Calculated properties

tantalum carbide (TaC) (Fm$\bar{3}$m), cleavage along the (100) plane, cleavage across an interplanar gap of 2.23 Å, exposing Ta and C atoms on each side; PBEsol on rescaled r2SCAN geometries (remark: not checked against measurements); relaxed W$_{sep}$ (1×1 cell, total for the two surfaces) 3.63 J m⁻²; sum of the unrelaxed surface energies of the two cleavage faces (γ$_{1}$ + γ$_{2}$) 4.50 J m⁻²; peak cohesive stress in unrelaxed cleavage, approximated by the stress at r2SCAN's peak-stress opening 39.4 GPa
nickel monoaluminide (NiAl) (Pm$\bar{3}$m), cleavage along the (111) plane, 4.05 Å × 7.01 Å simulation cell, separated along a stepped cut; r²SCAN (remark: not checked against measurements); Griffith work of fracture after relaxation (both fracture surfaces together, lowest-energy structure identified by r2SCAN) 4.27 J m⁻²